Calculated properties

| crystal | symmetry | system | theory | remark | result |
|---|---|---|---|---|---|
| initially bare Si(100), with buckled dimers (p(2×2)), then modified (added Br: 5.1 per nm²) | - | recoil ejection of SiBr from the surface, kick along the outward normal to the group SiBr as a whole, which has 3 Si-Si bonds to the surface and whose Si lies 2.10 Å below the highest atom, 1.18 nm² cell at 0 K, one trajectory after a recoil of 17.2 eV | r2SCAN molecular dynamics | - | maximum displacement magnitude among slab atoms when the SiBr has just cleared the surface 0.56 Å |
| gaseous YCl3(py) | - | name: trichloro(pyridine)yttrium | ωB97M-V//ωB97X-D3(BJ) | - | Cl 3p contribution to the orbital from which the electron is removed in vertical ionisation 100 %; RMS radius of the orbital vacated by vertical ionization 2.6 Å |
| argutite (germanium oxide) | - | Tc<sub>Ge</sub> defect, net magnetization 2 μB (q = +1), 3 μB (q = 0) | r²SCAN | this method missed its lab check | transition level ε(0/+) measured from the VBM 0.74 eV; transition level ε(0/+) measured down from the CBM 1.76 eV |
| cubic PtAl | P2<sub>1</sub>3 | unsupported nanowire of diameter 2.1 nm with its axis along [100], made, periodic Al<sub>58</sub>Pt<sub>58</sub> cell of 116 atoms, current parallel to the wire, at 300 K | RPBE on rescaled r2SCAN geometries | not checked against measurements; the k-mesh may miscount a channel | ballistic Landauer conductance 7.76 G₀; specific ballistic conductance G<sub>b</sub>/A 0.170 ×10¹⁵ S/m²; Sharvin conductance per unit area relative to the bulk value 0.732; electrical conductivity normalized to the bulk value for the same constant relaxation time 0.236 |
| amorphous GaZnO_x (Ga/Zn = 1/5) | - | Zn atom (with a share of the trapped electrons; neighbours O at 1.99, 2.02 and 2.31 Å; nearest metal Zn at 2.42 Å; 3.27 Å from the defect) at interstitial H (charge -1; as a hydroxyl; nearest metals Zn at 2.5 Å, Zn at 2.5 Å, Zn at 3.3 Å, Zn at 3.4 Å and Zn at 3.6 Å) | HSE06 on r2SCAN geometries | such values missed their lab check; a learned potential made the glass; it may ionize in a larger cell; metals trap two of the electrons, and in HSE06 such forms are almost never as stable as charge +1 | ⁶⁷Zn NQCC (C_Q) 22.5 MHz; η<sub>Q</sub> 0.25 |
| grain-boundary diffusion of O in the fcc Ir Σ5 (001) twist boundary | - | - | RPBE | the same calculation in r2SCAN missed its lab check | O_i migration barrier, [310] direction 1.42 eV; O_i migration barrier, [-130] direction 1.42 eV |
| amorphous InGaO_x (In/Ga = 2/1) | - | Ga atom (neighbours O at 1.91, 1.91, 1.91 and 2.12 Å; H at 1.67 Å; nearest metal In at 3.13 Å; 1.67 Å from the defect) at an O vacancy holding two H (charge 0; as two H on metals; the missing O was bonded to 1 In and 2 Ga; nearest metals Ga at 1.9 Å, Ga at 2.0 Å, In at 2.5 Å, In at 3.1 Å and In at 3.3 Å) | HSE06 ΔSCF on r2SCAN geometries | not checked against measurements; a learned potential made the glass | ΔBE(Ga 2p) relative to the Ga mean in the defect-free film -0.10 eV |
| gaseous Nb(O)HEt2 | - | name: diethylhydridooxoniobium | binary-encounter-Bethe (BEB) theory on G0W0 levels//ωB97X-D3(BJ) | not checked against measurements | total cross section for ionization by electron impact at 70 eV 19.6 Å²; total cross section for ionization by electron impact at 100 eV 19.0 Å²; total cross section for ionization by electron impact at 200 eV 15.1 Å²; total cross section for ionization by electron impact at 500 eV 8.84 Å²; total cross section for ionization by electron impact at 1000 eV 5.36 Å² |
| MoO<sub>2</sub>Br<sub>2</sub>(a) → MoO<sub>2</sub>Br(a) + Br(a) on the Mo(321) surface with a preadsorbed hydrogen density of 10.8 atoms/nm² | - | lateral cell area: 1.11 nm² | r2SCAN+rVV10//rev-vdW-DF2 | the same calculation in rev-vdW-DF2 missed its lab check on clean surfaces' barriers; the layer rearranges into a higher form than its reference, and a lower one may exist | transition-state energy relative to the gas-phase reactant -5.43 eV |
| zinc-blende InP | F-43m | Na on In's site, net spin 0 μB at charge 0 and 1 μB at charge -1 | HSE | the spin is unsure | transition level ε(-/0) measured from the VBM 0.27 eV; transition level ε(-/0) measured down from the CBM 1.08 eV |
| one Cs atom on free-standing monolayer 1H-MoSe2 with two neighbouring empty Se columns | - | - | r2SCAN+rVV10 | this method missed its lab check | E<sub>ads</sub> at the most favorable site, referenced to the isolated atom, positive for binding 3.31 eV; saddle-point energy for permeation relative to the free atom -0.39 eV; lowest-energy-site energy with respect to bulk cesium -2.53 eV; transition-state energy for passing through the sheet, relative to bulk Cs 0.39 eV; ΔE at the most stable site, relative to an adatom on the defect-free sheet -1.48 eV; energy difference between the penetration transition state and an adatom on the pristine sheet, positive if the transition state is higher 1.44 eV |
| bulk AlP (F-43m) in which 1.56% of the phosphorus sites are occupied by carbon (impurity density 3.8×10²⁰ cm⁻³) | - | periodically repeated neutral dopants, lattice constants fixed at the undoped r2SCAN values, no SOC | r²SCAN | not checked against measurements | valence band maximum relative to the Fermi level in the undoped crystal with the same hole density and a uniform neutralising background 0.080 eV |
| bare monoclinic HfO2(001) | - | Ru atom (bonded to 7 C, and to O of the surface) of intact adsorbed Ru(EtCp)2, coverage 0.95 per nm² | HSE06 ΔSCF on r2SCAN+rVV10 geometries | its lab check passed, but had no case like this; the surface is metastable, as it has a lower form; partly dissociated, with a bond stretched by over 18%; its calibration, in a metal, may not carry over; a bond of the surface opens; less sure for a transition metal in a compound | binding energy E<sub>b</sub> of the ruthenium 3d5/2 level with respect to the vacuum level of the surface without adsorbates (calibrated to one measured line) 286.06 eV |
| reaction in which aqueous H<sub>2</sub>O<sub>2</sub> oxidizes the silicon–silicon bond of the Si(OH)<sub>3</sub>-Si(SiH<sub>3</sub>)(GeH<sub>3</sub>)<sub>2</sub> cluster model for SiGe | - | 3 additional explicit water molecules, 1 M etchant, stepwise oxidation | ωB97M-V/SMD//B3LYP-D4 | this method missed its lab check | gas-phase electronic energy component of the Gibbs free energy of activation at 25 °C -16.3 kJ/mol; continuum solvation contribution to ΔG‡ at 25 °C 47.3 kJ/mol; vibrational zero-point term in the activation Gibbs energy at T = 25 °C 3.9 kJ/mol; thermal enthalpy part of the Gibbs energy barrier at 25 °C -4.3 kJ/mol; −TΔS contribution to ΔG‡ at 25 °C 64.8 kJ/mol |
| monoclinic HfO<sub>2</sub>, space group P21/c, with La on 9.38% and V on 9.38% of cation sites | - | fully relaxed, single Hf<sub>26</sub>La<sub>3</sub>V<sub>3</sub>O<sub>64</sub> SQS | r²SCAN | - | mean static relative permittivity at constant strain 23.8; lowest principal static dielectric constant at constant strain 18.6; intermediate principal value of the clamped static dielectric tensor 25.1; largest principal static dielectric constant at fixed strain 27.6 |
| a-Si<sub>3</sub>N<sub>4</sub> with 4.3 F/nm² and 4.3 NH/nm² | - | C atom (in CO; bonded to O, and to N and Si of the surface) of reacted CO (inserted into a surface Si-N bond), coverage = 0.86/nm2 | r2SCAN+rVV10 | one small patch, and a learned potential made the glass; the surface is metastable, as it has a lower form; other products may be lower | bonded C–O distance 1.22 Å; C–N bond length to the surface 1.38 Å; C–Si bond length to the surface 1.90 Å; perpendicular height above the outermost heavy atom of the adsorbate-free substrate -0.3 Å |